First-principles data

| Crystal | Space group | System | Functional | Remark | Result |
|---|---|---|---|---|---|
| TiZr$_2$GeO$_8$ | Cm | +3% biaxial strain in (100), no Poisson relaxation | LDA | doubtful | directional harmonic mean hole mass ⟨1/m$_h$*⟩⁻¹ 8.001 m_e |
| Sn$_2$GePb | P3m1 | uniaxially strained by -2% along [0001] | rev-vdW-DF2 | doubtful | energy relative to the unstrained structure 2.712 meV per atom |
| NiCo$_3$Fe$_4$ | P4/mmm | uniaxially strained by +0.5% along [110] | EAM (force field) | - | atomic volume 11.4 Å³/atom |
| CrTaN$_2$ | P4/mmm | +4.5% biaxial strain in (001), no Poisson relaxation | optB86b-vdW | - | density of electronic states g(E) within roughly 0.2 eV on either side of the Fermi level 0.467 states/eV per atom; ⟨v$_F$⟩ 5.951 10⁵ m/s; spin polarization near E$_F$ 14.23 %; max. atomic spin moment m$_s$ 2.821 μB; energy relative to the unstrained structure 73.23 meV per atom; average in-plane normal stress (+ tensile, − compressive) 22.70 GPa |